DFT results

[HSE06-D3(BJ)//r2SCAN+rVV10] bare a-HfO2 slab, reaction Hf* + CH3OH(g) → Hf(OCH3)* + H* (on O) at a top Hf atom (originally bonded to 5 O), 1.19 nm² cell (remark: not checked against measurements; one patch of a glass that a learned potential made): reaction energy of the ligand's uptake = -2.42 eV
[r2SCAN meta-GGA] bcc Mo(211) with a single S adatom per supercell, 146 Å² surface cell: mean Mo-S bond length between added atoms and the substrate = 2.53 Å
[r2SCAN meta-GGA] cubic elemental rhodium (Fm-3m), complex formed by two interstitial oxygen atoms, 108-site supercell: O-O distance (in the most stable configuration found) = 3.21 Å
[transition-state theory on ωB97M-V//r2SCAN+rVV10] fluorinated (-111) surface of monoclinic ZrO2 with 18.0 F atoms per nm², ligand transfer F* + HI → I* + HF, which hands I to a top Zr atom (originally bonded to 5 F and 3 O), 1.33 nm² cell (remark: r2SCAN+rVV10 missed its lab check on barriers; a lower path may exist; the starting site has a lower form; the surface is metastable, as it has a lower form): log10 of the rate of crossing the barrier in s⁻¹ (from the gas at 1 Torr, per free site, 150 °C) = -5.4, log10 of the rate of crossing the barrier in s⁻¹ (from the gas at 1 Torr, per free site, 250 °C) = -3.9, log10 of the rate of crossing the barrier in s⁻¹ (from the gas at 1 Torr, per free site, 350 °C) = -2.8, log10 of the rate constant of crossing the barrier in s⁻¹ (from the adsorbed state, 150 °C) = 0.1, log10 of the rate constant of crossing the barrier in s⁻¹ (from the adsorbed state, 250 °C) = 2.4, log10 of the rate constant of crossing the barrier in s⁻¹ (from the adsorbed state, 350 °C) = 4.0